r2SCAN+rVV10 predicts that C16H18ClN3O (P-1) has an average Bader charge of C of 0.20 e, an average Bader charge of H of 0.08 e, an average Bader charge of O of -1.25 e, an average Bader charge of N of -1.01 e and an average Bader charge of Cl of -0.29 e.